Simulation summary

compound & space group & system & theory & result \\
\hline
perovskite BaZrS3 & Pnma & N on S's site, site 4c at 0.5 0.25 0.56, in the growth that favours it most & r2SCAN+rVV10 with HSE06 band edges & formation energy (charge +3, Fermi level at VBM) -0.06 eV; formation energy (charge +2, Fermi level at VBM) 0.54 eV; formation energy (charge +1, Fermi level at VBM) 1.21 eV; formation energy (charge 0, Fermi level at VBM) 2.33 eV; formation energy (charge -1, Fermi level at VBM) 3.02 eV \\
tetragonal Al$_{2}$IrO$_{6}$ & P4$_{2}$/mnm & (001)-oriented surface, terminated by AlO$_{2}$ over IrO$_{2}$ & r²SCAN & specific surface energy 2.08 J m⁻² \\
orthorhombic CuInZrSe$_{3}$ & Cmcm & V$_\text{Cu}$ defect & r2SCAN with HSE06 band edges & ε(0/-1) − E$_{v}$ 0.00 eV; E$_{c}$ − ε(0/-1) 0.79 eV \\
δ-GeS$_{2}$ & - & S$_\text{Ge}$ defect, in the growth that favours it most & r2SCAN+rVV10 with HSE06 band edges & formation energy (charge +2, Fermi level at VBM) 1.06 eV; formation energy (charge +1, Fermi level at VBM) 1.40 eV; formation energy (charge 0, Fermi level at VBM) 2.40 eV; formation energy (charge -1, Fermi level at VBM) 4.33 eV; formation energy (charge -2, Fermi level at VBM) 6.73 eV \\
tetragonal KPdPS$_{4}$ & P4$_{2}$/mnm & (112)-oriented surface, terminated by S over half a layer of P and 2 S, from the bulk band edges & r2SCAN+rVV10 & ionization potential (IP) 5.70 eV \\
orthorhombic CuHg$_{2}$AlTe$_{4}$ & Pmn2$_{1}$ & (100)-oriented surface, terminated by Hg$_{2}$Te$_{2}$ over CuAlTe$_{2}$, from the bulk band edges & r2SCAN+rVV10 & conduction band minimum below the vacuum level 4.34 eV \\
Rb3Ac2BiS6 & C2/m & S vacancy, site 8j at 0.23 0.34 0.71 & DD-RSH-CAM & ε(+2/0) − E$_{v}$ 2.34 eV; E$_{c}$ − ε(+2/0) 2.00 eV \\
monoclinic Ga$_{2}$O$_{3}$ & - & Cl$_\text{O}$–H$_\text{i}$ & r²SCAN & binding energy ((Cl$_\text{O}$–H$_\text{i}$)$^{+2}$ from Cl$_\text{O}^{+1}$ + H$_\text{i}^{+1}$, positive means attraction) -0.34 eV \\